According to r2SCAN, CrTi3Te6 (R-3) has a ratio of the second-greatest to the greatest of the three principal plasma energies of 1, a share of sunlight that a flat surface absorbs of 58 %, a transmittance of daylight through a film 10 nm thick of 39 %, a plasmonic quality −ε1/ε2 at 633 nm of 0.00, a reflectance at 633 nm of 41 % and a contrast of the reflectance between polarisations at 633 nm of 13 points.

According to r2SCAN+rVV10, CaLa2Sb2 (P4/mbm) has a ratio of the second-greatest to the greatest of the three principal plasma energies of 1, a share of sunlight that a flat surface absorbs of 60 %, a transmittance of daylight through a film 200 nm thick of 0.00 %, a plasmonic quality −ε1/ε2 at 555 nm of 0.00, a reflectance at 555 nm of 36 % and a contrast of the reflectance between polarisations at 555 nm of 3 points.

At the r2SCAN level, ScHfN (P-6m2) shows a ratio of the second-greatest to the greatest of the three principal plasma energies of 1, a share of sunlight that a flat surface absorbs of 48 %, a transmittance of daylight through a film 10 nm thick of 33 %, a plasmonic quality −ε1/ε2 at 633 nm of 0.04, a reflectance at 633 nm of 52 % and a contrast of the reflectance between polarisations at 633 nm of 22 points.

At the r2SCAN level, ThMn2Ge2 (I4/mmm) shows a ratio of the second-greatest to the greatest of the three principal plasma energies of 0.67, a share of sunlight that a flat surface absorbs of 49 %, a transmittance of daylight through a film 200 nm thick of 0.00 %, a plasmonic quality −ε1/ε2 at 555 nm of 0.00, a reflectance at 555 nm of 51 % and a contrast of the reflectance between polarisations at 555 nm of 8 points.

At the r2SCAN+rVV10 level, Ca2Ni2Cu (Immm) shows a ratio of the second-greatest to the greatest of the three principal plasma energies of 0.91, a share of sunlight that a flat surface absorbs of 44 %, a transmittance of daylight through a film 10 nm thick of 31 %, a plasmonic quality −ε1/ε2 at 633 nm of 0.09, a reflectance at 633 nm of 51 % and a contrast of the reflectance between polarisations at 633 nm of 19 points.

At the r2SCAN level, ZrCu5 (F-43m) shows a ratio of the second-greatest to the greatest of the three principal plasma energies of 1, a share of sunlight that a flat surface absorbs of 38 %, a transmittance of daylight through a film 10 nm thick of 22 %, a plasmonic quality −ε1/ε2 at 800 nm of 0.095, a reflectance at 800 nm of 64 % and a contrast of the reflectance between polarisations at 800 nm of 0 points.

According to r2SCAN, ScZrRhSi2 (C2/m) has a ratio of the second-greatest to the greatest of the three principal plasma energies of 0.92, a share of sunlight that a flat surface absorbs of 49 %, a transmittance of daylight through a film 10 nm thick of 25 %, a plasmonic quality −ε1/ε2 at 633 nm of 0.00, a reflectance at 633 nm of 51 % and a contrast of the reflectance between polarisations at 633 nm of 3 points.

According to r2SCAN, Fe6CoSi (P4/mmm) has a ratio of the second-greatest to the greatest of the three principal plasma energies of 0.89, a share of sunlight that a flat surface absorbs of 37 %, a transmittance of daylight through a film 10 nm thick of 21 %, a plasmonic quality −ε1/ε2 at 633 nm of 0.08, a reflectance at 633 nm of 56 % and a contrast of the reflectance between polarisations at 633 nm of 4 points.

According to r2SCAN, Zr3GeO (Cmcm) has a ratio of the second-greatest to the greatest of the three principal plasma energies of 0.89, a share of sunlight that a flat surface absorbs of 45 %, a transmittance of daylight through a film 10 nm thick of 24 %, a plasmonic quality −ε1/ε2 at 633 nm of 0.00, a reflectance at 633 nm of 50 % and a contrast of the reflectance between polarisations at 633 nm of 7 points.

According to r2SCAN, SmZnSn (P63/mmc) has a ratio of the second-greatest to the greatest of the three principal plasma energies of 1, a share of sunlight that a flat surface absorbs of 48 %, a transmittance of daylight through a film 10 nm thick of 24 %, a plasmonic quality −ε1/ε2 at 800 nm of 0.00, a reflectance at 800 nm of 55 % and a contrast of the reflectance between polarisations at 800 nm of 9 points.

According to r2SCAN+rVV10, NbFeGe (P-62m) has a ratio of the second-greatest to the greatest of the three principal plasma energies of 0.67, a share of sunlight that a flat surface absorbs of 44 %, a transmittance of daylight through a film 10 nm thick of 22 %, a plasmonic quality −ε1/ε2 at 633 nm of 0.00, a reflectance at 633 nm of 56 % and a contrast of the reflectance between polarisations at 633 nm of 5 points.

At the r2SCAN level, Mg2Pd6P (Immm) shows a ratio of the second-greatest to the greatest of the three principal plasma energies of 0.94, a share of sunlight that a flat surface absorbs of 39 %, a transmittance of daylight through a film 10 nm thick of 37 %, a plasmonic quality −ε1/ε2 at 633 nm of 0.54, a reflectance at 633 nm of 58 % and a contrast of the reflectance between polarisations at 633 nm of 4 points.

At the r2SCAN level, Mn3As (Cmcm) shows a ratio of the second-greatest to the greatest of the three principal plasma energies of 0.97, a share of sunlight that a flat surface absorbs of 51 %, a transmittance of daylight through a film 200 nm thick of 0.00 %, a plasmonic quality −ε1/ε2 at 555 nm of 0.00, a reflectance at 555 nm of 46 % and a contrast of the reflectance between polarisations at 555 nm of 1 points.

According to r2SCAN, Hf4MnN2 (Cmcm) has a ratio of the second-greatest to the greatest of the three principal plasma energies of 0.43, a share of sunlight that a flat surface absorbs of 48 %, a transmittance of daylight through a film 10 nm thick of 27 %, a plasmonic quality −ε1/ε2 at 633 nm of 0.00, a reflectance at 633 nm of 52 % and a contrast of the reflectance between polarisations at 633 nm of 6 points.

At the r2SCAN level, Y3Ni4Ga4 (Immm) shows a ratio of the second-greatest to the greatest of the three principal plasma energies of 0.77, a share of sunlight that a flat surface absorbs of 39 %, a transmittance of daylight through a film 10 nm thick of 31 %, a plasmonic quality −ε1/ε2 at 633 nm of 0.27, a reflectance at 633 nm of 55 % and a contrast of the reflectance between polarisations at 633 nm of 7 points.

According to r2SCAN, BaPd4Ag8 (I4/mmm) has a ratio of the second-greatest to the greatest of the three principal plasma energies of 1, a share of sunlight that a flat surface absorbs of 37 %, a transmittance of daylight through a film 10 nm thick of 38 %, a plasmonic quality −ε1/ε2 at 633 nm of 0.49, a reflectance at 633 nm of 57 % and a contrast of the reflectance between polarisations at 633 nm of 3 points.